Q: What does r²SCAN + SOC give for holes in Y3AlC3 (Pmma) (remark: The undoped crystal's own electrons and holes change the coefficient by 10 μV/K or more up to 10²¹ per cm³ at 300 K, up to 10²¹ at 600 K and up to 10²¹ at 900 K, and the second set's often at heavier doping and lower temperature too. Those values, of which some even have their sign reversed, hang on the overlap, and on giving electrons and holes the same relaxation time. r2SCAN can close a real gap. HSE06 gives these bands no gap)?
A: The Seebeck coefficient at 600 K (doping 1e+18 per cm³) is 0 μV/K and the Seebeck coefficient at 600 K (doping 1e+19 per cm³) is 0 μV/K.

Q: What does HSE06 + SOC give for n-type carriers in lanthanum orthotantalate (I4₁/a, No. 88)?
A: The Seebeck coefficient at 600 K (doping 1e+18 per cm³) is -787 μV/K, the Seebeck coefficient at 600 K (doping 1e+19 per cm³) is -589 μV/K, the Seebeck coefficient at 600 K (doping 1e+20 per cm³) is -390 μV/K and the Seebeck coefficient at 600 K (doping 1e+21 per cm³) is -192 μV/K.

Q: What does HSE06 + SOC give for holes in the valence band of alpha-zinc diphosphide (P4₃2₁2, No. 96)?
A: The Seebeck coefficient at 600 K (doping 1e+18 per cm³) is 672 μV/K, the Seebeck coefficient at 600 K (doping 1e+19 per cm³) is 474 μV/K, the Seebeck coefficient at 600 K (doping 1e+20 per cm³) is 281 μV/K and the Seebeck coefficient at 600 K (doping 1e+21 per cm³) is 114 μV/K.

Task: estimate the HSE06 + SOC result for n-type carriers in α-trilithium borate.
Answer: Seebeck coefficient at 600 K (doping 1e+21 per cm³) -46 μV/K

Q: What does HSE06 + SOC give for holes in Rb3(B12H12)Cl (R-3m) (remark: The holes are so heavy that they may hop rather than move in bands, which the calculation assumes)?
A: The Seebeck coefficient at 600 K (doping 1e+18 per cm³) is 807 μV/K, the Seebeck coefficient at 600 K (doping 1e+19 per cm³) is 608 μV/K, the Seebeck coefficient at 600 K (doping 1e+20 per cm³) is 410 μV/K and the Seebeck coefficient at 600 K (doping 1e+21 per cm³) is 212 μV/K.

Task: estimate the HSE06 + SOC result for holes in the valence band of Mg₃(BO₃)F₃ (P6₃/m, No. 176) (remark: The holes are so heavy that they may hop rather than move in bands, which the calculation assumes).
Answer: Seebeck coefficient at 600 K (doping 1e+18 per cm³) 944 μV/K, Seebeck coefficient at 600 K (doping 1e+19 per cm³) 746 μV/K, Seebeck coefficient at 600 K (doping 1e+20 per cm³) 547 μV/K and Seebeck coefficient at 600 K (doping 1e+21 per cm³) 347 μV/K

Q: What does HSE06 + SOC give for holes in the valence band of La₆CrO₁₂ (lanthanum chromium oxide) (R3̄, No. 148) (remark: The holes are so heavy that they may hop rather than move in bands, which the calculation assumes)?
A: The Seebeck coefficient at 600 K (doping 1e+18 per cm³) is 825 μV/K, the Seebeck coefficient at 600 K (doping 1e+19 per cm³) is 627 μV/K, the Seebeck coefficient at 600 K (doping 1e+20 per cm³) is 428 μV/K and the Seebeck coefficient at 600 K (doping 1e+21 per cm³) is 230 μV/K.

Task: estimate the HSE06 + SOC result for n-type carriers in Ba₂Mg(BO₃)₂ (R3̄m, No. 166).
Answer: Seebeck coefficient at 600 K (doping 1e+18 per cm³) -656 μV/K, Seebeck coefficient at 600 K (doping 1e+19 per cm³) -459 μV/K, Seebeck coefficient at 600 K (doping 1e+20 per cm³) -270 μV/K and Seebeck coefficient at 600 K (doping 1e+21 per cm³) -103 μV/K

Q: What does HSE06 + SOC give for n-type carriers in barium cerium oxide (Imma, No. 74) (remark: The electrons are so heavy that they may hop rather than move in bands, which the calculation assumes)?
A: The Seebeck coefficient at 600 K (doping 1e+18 per cm³) is -849 μV/K, the Seebeck coefficient at 600 K (doping 1e+19 per cm³) is -651 μV/K, the Seebeck coefficient at 600 K (doping 1e+20 per cm³) is -452 μV/K and the Seebeck coefficient at 600 K (doping 1e+21 per cm³) is -255 μV/K.

Q: What does r²SCAN + SOC give for n-type carriers in Sr-In-Pb compound Sr₃In₄Pb (Cmcm, No. 63) (remark: The undoped crystal's own electrons and holes change the coefficient by 10 μV/K or more up to 10²¹ per cm³ at 300 K, up to 10²¹ at 600 K and up to 10²¹ at 900 K, and the second set's often at heavier doping and lower temperature too. Those values, of which some even have their sign reversed, hang on the overlap, and on giving electrons and holes the same relaxation time. r2SCAN can close a real gap. HSE06 gives these bands no gap)?
A: The Seebeck coefficient at 600 K (doping 1e+18 per cm³) is 2 μV/K, the Seebeck coefficient at 600 K (doping 1e+19 per cm³) is 2 μV/K and the Seebeck coefficient at 600 K (doping 1e+20 per cm³) is -1 μV/K.

Task: estimate the r²SCAN + SOC result for electrons in AgAuAl2O4 (P-6m2) (remark: The undoped crystal's own electrons and holes change the coefficient by 10 μV/K or more up to 10¹⁸ per cm³ at 600 K and up to 10¹⁹ at 900 K, and the second set's often at heavier doping and lower temperature too. Those values hang on the gap, and on giving electrons and holes the same relaxation time. r2SCAN usually makes a gap too narrow. HSE06 gives these bands a gap of 1.36 eV).
Answer: Seebeck coefficient at 600 K (doping 1e+21 per cm³) -46 μV/K

Q: What does HSE06 + SOC give for holes in the valence band of Sr₃Al₂Si₂ (strontium aluminum silicide) (Immm, No. 71)?
A: The Seebeck coefficient at 600 K (doping 1e+20 per cm³) is -4 μV/K.